Crystal  Method  Remark  Result
one adsorbed Mn atom on a (111)-oriented Ag substrate compressed by 3% along both in-plane directions  RPBE  not checked against measurements  lowest hopping diffusion barrier 0.031 eV
one adsorbed Mn atom on a (111)-oriented Rh substrate compressed by 3% along both in-plane directions  RPBE  not checked against measurements  lowest hopping diffusion barrier 0.093 eV
single Ru adatom on a pseudomorphic Cu monolayer on Ru(0001)  RPBE  not checked against measurements; the adatom is metastable, as it's lower once it enters or rearranges the surface; it may sink or react before it hops; it's partly embedded in the top layer; the added element's arrangement is assumed  lowest hopping diffusion barrier 0.436 eV
a single W adatom on Ta(110) with Ru in a quarter of its top layer  GGA-PBEsol  not checked against measurements; the added element's arrangement is assumed  lowest hopping diffusion barrier 1.716 eV; exchange diffusion barrier with a surface atom 1.121 eV
Sb_1 on Pt(111)  GGA-PBEsol  the same calculation in r2SCAN+rVV10 missed its lab check on barriers  lowest hopping diffusion barrier 0.268 eV
Na_1 on W(100)  GGA-PBEsol  the same calculation in r2SCAN+rVV10 missed its lab check on barriers  lowest hopping diffusion barrier 0.142 eV; E_d (hopping, second easiest direction) 0.166 eV
Al_1 on Mo(211)  r²SCAN+rVV10  this method missed its lab check on barriers; the slab's magnetism may be an artefact  lowest hopping diffusion barrier 0.452 eV; E_d (hopping, second easiest direction) 1.881 eV; exchange diffusion barrier with a surface atom 1.746 eV
single Ti adatom on Ti(0001) with the in-plane lattice compressed by 3% in both directions  RPBE  not checked against measurements; the clean slab's structure differs between functionals  lowest hopping diffusion barrier 0.127 eV
Hf adatom on bare WC(0001), W-terminated  r²SCAN+rVV10  this method missed its lab check on barriers  lowest hopping diffusion barrier 0.262 eV